Simulation summary

| compound | symmetry | method | resistivity times mean free path along worst axis [×10⁻¹⁶ Ω m²] |
|---|---|---|---|
| CaLaCo2Ge4 | Amm2 | r²SCAN | 41.1 |
| TaRuB | Pmma, orthorhombic | r²SCAN | 66.0 |